Task: estimate the r²SCAN result for NaKCsF3 (P2_1/m).
Answer: average electron effective mass 0.52 m_e

Task: estimate the r²SCAN+U result for RaCrF6 (C2/m).
Answer: average electron effective mass 23.00 m_e

Task: estimate the r²SCAN+rVV10 result for MgCa5Se6 (C2/m).
Answer: average electron effective mass 0.41 m_e

Task: estimate the r²SCAN result for Eu2BN2I (R-3m).
Answer: average electron effective mass 0.61 m_e

Task: estimate the r²SCAN result for AlLiKRbF6 (R-3m).
Answer: average electron effective mass 0.54 m_e

Task: estimate the r²SCAN+rVV10 result for Ag2KCl3 (Cmcm).
Answer: average electron effective mass 0.41 m_e

Q: What does r²SCAN give for TcLi2NaO4 (I-42m)?
A: The average electron effective mass is 8.60 m_e.

Task: estimate the r²SCAN+rVV10 result for CsHBr2 (I4/mcm).
Answer: average electron effective mass 0.40 m_e

Q: What does r²SCAN+rVV10 give for KMgPO4·6H2O (Pmn21)?
A: The average electron effective mass is 0.52 m_e.

Task: estimate the r²SCAN result for smithsonite (ZnCO3) (R-3c).
Answer: average electron effective mass 0.71 m_e

Task: estimate the r²SCAN result for Cu2CoSiS4 (I-42m).
Answer: average electron effective mass 3.20 m_e

Task: estimate the r²SCAN+rVV10 result for CsP7 (Pbcm).
Answer: average electron effective mass 2.10 m_e